At the r²SCAN level, an In atom (bonded to 6 O; 3.84 Å from the defect) at interstitial H (charge +1; as a hydroxyl; nearest metals Zn at 2.4 Å, Zn at 2.4 Å, In at 2.6 Å, Zn at 2.7 Å and In at 2.9 Å) in amorphous InGaZnO4 (cooled at 3 K/ps) (remark: not checked against measurements; a learned potential made the glass; without the cell's charged background, about 0.2 eV higher per unit of positive charge; with the core hole its sign may differ) shows an In 1s binding energy shift in the initial-state approximation, relative to the In mean in the pristine film of -0.07 eV and an initial-state In 1s core-level binding energy shift relative to the same atom in the defect-free structure of 0.02 eV.